Calculated properties

Compound	Space group	Case	measured	Functional	Remark	Result
tetragonal WPdNi2Ge2	P4mm	-	-	DFT-PBEsol	-	average volume per atom 13.4 Å3/atom
CdSiP2 chalcopyrite	-	-	a = 5.678 Å, density 4 g/cm³ (chalcopyrite)	DFT-r2SCAN	-	a-axis lattice constant 5.694 Å; c 10.48 Å; crystal density 3.956 g/cm3; average nearest-neighbour interatomic distance 2.334 Å; smallest first-neighbour distance of cadmium 2.567 Å; first-shell Cd bond distance (max.) 2.567 Å
rhombohedral SrNiAuCd	R3m	(11-20) in-plane biaxial strain of +3%	-	DFT-r2SCAN	doubtful	strain-induced change in total energy 7.786 meV per atom
cubic TiPtSi	F-43m	-	-	DFT-PBEsol	-	formation enthalpy -0.99 eV/atom
tetragonal Ga4AlN5	I-4m2	-	-	optB88-vdW	-	formation enthalpy -0.79 eV/atom
tetragonal MgScNO	P4/mmm	-	-	vdW-DF3-opt1	-	average volume per atom 10.5 Å3/atom
YTiB4	Immm	on the lattice of YZrB4	-	DFT-r2SCAN	-	density of states N(E) averaged over approximately EF ± 0.2 eV 0.256 states/eV per atom; ħω_p (directional average) 4.578 eV; mean ρ0 × λ over crystal directions 13.87 10⁻¹⁶ Ω m²
cubic Hf3NbC4	Pm-3m	with the lattice vectors of Hf3ZrC4	-	MS-PBEl	-	calculated band gap 0.00 eV
LaCuSi	P63/mmc	-4.5% uniaxial strain along [11-20]	-	DFT-HSE06	-	density of states N(E) averaged over approximately EF ± 0.2 eV 0.319 states/eV per atom; strain-induced change in total energy 20.33 meV per atom; longitudinal stress in uniaxial tension (+) or compression (−) -6.042 GPa
LaYAgZn	F-43m	-	-	DFT-PBEsol	-	average volume per atom 24.3 Å3/atom
monoclinic K3NaN4Br2	Cm	-	-	DFT-r2SCAN	-	density of states N(E) averaged over approximately EF ± 0.2 eV 0.549 states/eV per atom
cubic LaN	F-43m	-	-	AM05	-	calculated band gap 1.18 eV
tetragonal Cs4Ca2MgZnAs4	I-42m	-	-	DFT-HSE06	-	formation enthalpy -0.78 eV/atom
orthorhombic SrMg2Ti2O7	Imm2	at a pressure of 12 GPa	-	r2SCAN+rVV10	-	calculated band gap 2.40 eV
monoclinic HfTaSi2CGe3	Cm	-	-	DFT-PBEsol	-	min. optical phonon freq. at Γ (imag. as negative) 67.47 cm-1
rhombohedral Pb5Se4Te	R-3m	-	-	HISS	-	calculated band gap 0.94 eV
Sc5InN6	Pmmm	-	-	SCAN	doubtful: it includes the strain energy of another functional's geometry	formation enthalpy -1.82 eV/atom
rhombohedral BaMg2Cu	R3m	with the lattice vectors of BaMg2Au	-	DFT-r2SCAN	-	room-temperature resistivity 29.8 μΩ-cm
NaLiGa2Te4	I-4	-	-	r2SCAN+D3(BJ)	-	min. optical phonon freq. at Γ (imag. as negative) 40.03 cm-1; average high-frequency dielectric constant 6.285; directionally averaged long-wavelength refractive index 2.507
cubic NaCaSb	F-43m	-	-	DFT-r2SCAN	-	average volume per atom 33.3 Å3/atom
orthorhombic Nb4AgPd	Cmmm	-	-	DFT-HSE06	-	density of states N(E) averaged over approximately EF ± 0.4 eV 0.525 states/eV per atom; Γ-point frequency of the computational cell's topmost phonon branch 252.9 cm-1; enthalpy of mixing ΔH_mix from the Fmmm end members Nb2Pd and Nb2Ag -1.975 meV per atom
orthorhombic Ga2Al2N3As	Cmm2	-	-	mBEEF	-	average volume per atom 13.4 Å3/atom
AgIn2AsTe2	I-4m2	-	-	r2SCAN+SOC	-	formation enthalpy -0.37 eV/atom
orthorhombic Zr2TaRu6Al3	Cmmm	-	-	DFT-PBEsol	-	θD^el 423.2 K